First-principles data

At the RPBE on r2SCAN+rVV10 geometries level, a shorted capacitor of polar (Pca21) Hf0.5Zr0.5O2 (001) between W(111) electrodes (8 cation planes thick, ordered alloy, bcc W strained to fit the film, abrupt single-domain model, polarization counted from cubic fluorite) (remark: the same calculation in HSE06 missed its lab check; the electrode is strained by up to 6.7%) shows a Φn (P pointing toward the interface) of 2.17 eV.

According to HSE06 ΔSCF on r2SCAN+rVV10 geometries, a C atom (bonded to O and Co; one of 5 alike) of intact adsorbed dicobalt hexacarbonyl tert-butylacetylene on HfO2(-111) (monoclinic, clean surface) (θ = 0.76 nm⁻²) (remark: its lab check passed, but had no case like this; at best metastable, as a reacted form is lower; less sure, as electrons probably drifted into a level that the hole pulls down) has a C 1s BE (vs. E_vac of the adsorbate-free surface, one-point calibration to experiment) of 292.55 eV.